Simulation summary

Compound  Symmetry  System  Theory  Remark  Result
sphalerite (ZnS)  -  phosphorus-on-sulfur substitution, net magnetization 1 μB (q = +2), 0 μB (q = +1)  r²SCAN + one-dimensional multiphonon theory with HSE06 coupling  one charge is never the lowest (negative U); the spin is unsure; one charge would lose its carrier to a band; such values missed their lab check badly, and real capture can be far faster  direct non-radiative multiphonon capture cross-section for holes at 300 K, defect initially in charge state +1 4.5e-24 cm²
the reaction H2O* → OH* + H* on Ru(0001) precovered with 2.9 PF3 per nm²  -  1.02 nm² cell  r²SCAN+rVV10//rev-vdW-DF2  not checked against measurements  ΔE_rxn (species adsorbed separately) -0.45 eV
amorphous Ga-Zn-O with Ga:Zn = 1:5  -  Zn atom (bonded to 4 O; 3.07 Å from the defect) at an O vacancy holding two H (charge 0; as two H on metals; the missing O was bonded to 1 Ga and 3 Zn; nearest metals Ga at 1.6 Å, Zn at 2.1 Å, Zn at 2.2 Å, Zn at 3.0 Å and Zn at 3.5 Å)  HSE06 on r²SCAN geometries  such values missed their lab check; a learned potential made the glass; includes a lasting rearrangement of the glass  ⁶⁷Zn quadrupole coupling C_Q (eQV_zz/h) 16.4 MHz
zinc-blende SiGe  -  hydrogen in an interstitial position paired with a tin-on-germanium substitution, an ordered alloy, charge 0, spin 1/2, about C3v symmetry, nucleus: Si with 4 Ge at 2.40 to 2.41 Å and 1 H at 2.53 Å, 5.93 Å from the atom with the most spin, mean of 3 alike  r²SCAN on HSE06 geometries  this charge is never the stable one; sensitive to the k-mesh  integrated spin magnetization in the atom's Voronoi volume 0.023 electrons
gas-phase ligand exchange MgCp2 + AlCl3 → MgCpCl + AlCpCl2  -  -  ωB97X-D3(BJ)  -  d(Mg–Cl) of the new bond in the first product 2.19 angstrom; BO_Mayer(Mg–Cl) of the new bond in product 1 0.96; net atomic charge of Mg in the first product by Hirshfeld partitioning 0.56 e; r(Al–C) for the bond formed in the second product 2.19 angstrom; Mayer's bond order for the new aluminum-carbon bond in the second-listed product 2.18; net charge on Al in the second product from Hirshfeld population analysis 0.46 e
hydroxylated α-quartz SiO2(0001) (9.7 geminal silanols/nm²)  -  etch step (*O)2SiF2 + ClF3(g) → (*O)SiF3 + *OClF2 (ClF3 breaking the Si-O back bond), in-plane cell area of 1.44 nm²  HSE06-D3(BJ)//r²SCAN+rVV10  r2SCAN+rVV10 missed its lab check on barriers; a lower path may exist  energy barrier from the adsorbed reactants to the transition state 1.63 eV; ΔE_TS vs. isolated reactants 1.16 eV; E_a,rev 0.45 eV; overall activation energy (maximum energy increase from any state to any subsequent state) 1.63 eV
cleavage of the Si–N bond by H3PO4 in water for the SiF3-NHSi(CH3)3 cluster model of SiCN  -  plus 3 explicit H2O, etchant conc. 1 M, proceeding associatively  ωB97M-V/SMD//B3LYP-D4  this method missed its lab check; in ωB97M-V/SMD it lies below a neighboring minimum, so is no barrier from that side  Gibbs energy of activation Δ‡G for TS1 measured from the isolated reactants (formation of the Si-O bond, 25 °C) 29.5 kJ/mol; Gibbs free energy of the fourth transition state (H transfer) relative to the separated reactants at 25 °C -33.3 kJ/mol
Au(111) slab, initially bare, with Cl surface coverage of 13.7 atoms per square nanometre  -  reaction HCl(g) → Cl(surface) + 1/2 H2(g), cell area 0.87 nm²  r²SCAN+rVV10  this method missed its lab check; a rebuilt layer, which a real surface needn't reach  average ΔE of reaction over the coverage range from zero to the present coverage 0.07 eV
the reaction SiH3Cl* → SiH3* + Cl* on Si-terminated tetragonal WSi2(112) precovered with 16.9 F per nm²  -  1.24 nm² cell  rev-vdW-DF2  this method missed its lab check on clean surfaces' barriers; the layer has a lower arrangement that the search missed; the surface itself rearranges; the layer rearranges into a higher form than its reference, and a lower one may exist; may include a further rebuilding of the surface; it binds differently on the clean surface  TS energy shift, covered minus clean surface, gas-referenced 3.95 eV
amorphous InGaZnO_x (In/Ga/Zn molar ratio 3/1/1)  -  O atom (neighbours Ga at 1.87 Å (which has 5 O), In at 2.03 Å (5 O), In at 2.03 Å (6 O)), quenched structure 7, no defects, broadening of 1 eV, energy axis shifted so the ZnO peak matches experiment  r²SCAN with a full core hole  not checked against measurements; a learned potential made the glass  O K-edge XAS peak cross-section (1st of 5 peaks) 0.76 Mb; σ_peak (O K-edge, 2nd of 5 peaks) 0.64 Mb; O K-edge absorption cross section at the 3rd of 5 peaks 0.87 Mb; σ_abs at the 4th of 5 O K-edge maxima 0.46 Mb; σ_abs at the 5th of 5 O K-edge maxima 0.39 Mb
polar orthorhombic HfO2  Pca21  titanium-on-hafnium substitution paired with an aluminum-on-hafnium substitution, charge 0, spin 1/2, about C1 symmetry, nucleus: Hf with 7 O at 2.02 to 2.26 Å, 2.23 Å from the atom with the most spin  HSE  a lower, rearranged state exists; the electron may be partly the host's own; the isotropic part lacks core polarization  hafnium-177 hyperfine interaction tensor eigenvalue closest to zero -10.3 MHz; ¹⁷⁷Hf principal hyperfine coupling constant (middle by magnitude) -10.6 MHz; ¹⁷⁷Hf HFC principal value A_ii (greatest in magnitude) -11.4 MHz
amorphous In-Ga-O with In:Ga = 1:5  -  Ga atom (bonded to 4 O; to 5 O without the defect; 2.05 Å from the defect) at an O vacancy (charge +2; the missing O was bonded to 3 Ga; nearest metals Ga at 1.8 Å, Ga at 2.0 Å, Ga at 2.3 Å, Ga at 2.5 Å and Ga at 3.2 Å)  r²SCAN  not checked against measurements; a learned potential made the glass; includes a lasting rearrangement of the glass; without the cell's charged background, about 0.2 eV higher per unit of positive charge; with the core hole its sign may differ  Ga 1s BE shift (initial state only) vs. mean Ga BE of the defect-free film 0.29 eV; Ga 1s binding energy shift in the initial-state approximation, relative to the same atom without the defect 0.54 eV